First-principles data

orthorhombic PbCuO₂ (lead copper oxide) (Imma) / HSE06 / magnetic moment per atom: 0.00 μB per atom
trigonal intermetallic BaGaSn (P3m1) / r2SCAN+rVV10 / magnetic moment per atom: 0.00 μB per atom
tetragonal BeCo₄O₅ (beryllium cobalt oxide) (I4̄m2) / r2SCAN+U / magnetic moment per atom: 0.00 μB per atom
rhombohedral KPF₆ (R3̄) / HSE06 / magnetic moment per atom: 0.00 μB per atom
orthorhombic intermetallic ErPdAl₂ (Cmcm) / PBE (remark: 4f moments left out) / magnetic moment per atom: 0.00 μB per atom
triclinic Y₄Zr₃O₁₂ (yttrium zirconium oxide) (P1̄) / r2SCAN / magnetic moment per atom: 0.00 μB per atom
tetragonal intermetallic ZrAu₄ (I4/m) / PBE / magnetic moment per atom: 0.00 μB per atom
tetragonal Na₂MgSi (sodium magnesium silicide) (P4/nmm) / r2SCAN / magnetic moment per atom: 0.00 μB per atom
monoclinic Zr₅Sn₂Te₂S₁₀ (Cm) / r2SCAN+rVV10 / magnetic moment per atom: 0.00 μB per atom
orthorhombic RbLaZnTe₃ (rubidium lanthanum zinc telluride) (Cmcm) / r2SCAN+rVV10 / magnetic moment per atom: 0.00 μB per atom
cubic Ca₂OsH₆ (calcium osmium hydride) (Fm3̄m) / r2SCAN / magnetic moment per atom: 0.00 μB per atom
monoclinic Ac₂Ti₃Si₂O₁₃ (Cm) / r2SCAN / magnetic moment per atom: 0.00 μB per atom
tetragonal LiCuS (lithium copper sulfide) (P4̄2m) / r2SCAN / magnetic moment per atom: 0.00 μB per atom
monoclinic Cu₂Fe₄S₇ (copper iron sulfide) (C2) / r2SCAN / magnetic moment per atom: 0.00 μB per atom
orthorhombic WCuB (tungsten copper boride) (Cmcm) / PBE / magnetic moment per atom: 0.00 μB per atom
cubic MnCr₄S₈ (manganese chromium sulfide) (F4̄3m) / r2SCAN / magnetic moment per atom: 1.15 μB per atom
monoclinic HgSeS₂ (C2) / r2SCAN+rVV10 / magnetic moment per atom: 0.00 μB per atom
hexagonal intermetallic LuFeNi₄ (P6̄m2) / r2SCAN / magnetic moment per atom: 0.74 μB per atom
tetragonal Na₂LaAuO₃ (sodium lanthanum gold oxide) (P4/mmm) / r2SCAN / magnetic moment per atom: 0.00 μB per atom
Li2Ba3C6S4 (R-3m) / r2SCAN+rVV10 / magnetic moment per atom: 0.00 μB per atom
monoclinic Lu₃TaO₇ (lutetium tantalum oxide) (P2₁/c) / r2SCANh / magnetic moment per atom: 0.00 μB per atom
monoclinic BaLu₂F₈ (barium lutetium fluoride) (C2/m) / PBE0 / magnetic moment per atom: 0.00 μB per atom
orthorhombic intermetallic BaPt₄Ga (Cmmm) / r2SCAN / magnetic moment per atom: 0.00 μB per atom
tetragonal PrAu₂Si₂ (praseodymium gold silicide) (I4/mmm) / PBE (remark: 4f moments left out) / magnetic moment per atom: 0.00 μB per atom